Computed values

Formula & Symmetry & System & Method & Theoretical E_g (direct) [eV] & observed \\
\hline
4H-stannic sulfide & - & - & r²SCAN+rVV10 & 1.856 & SnS2 (CdI2 type, P-3m1): smallest direct gap = 2.88 eV (single crystal, forbidden direct transitions, optical absorption) \\
anatase titanium(IV) oxide & I41/amd, no. 141 & -0.8% equibiaxial strain in (001) & PBEsol & 2.470 & unstrained TiO2 (anatase, I41/amd): smallest direct gap = 3.5 eV \\
trigonal Cd3Mg3Se5Te & P3m1, no. 156 & - & HSE06 & 1.803 & - \\
orthorhombic YSc2InN4 & Pmm2, no. 25 & -2% equibiaxial strain in (010) & HSE06 & 1.821 & - \\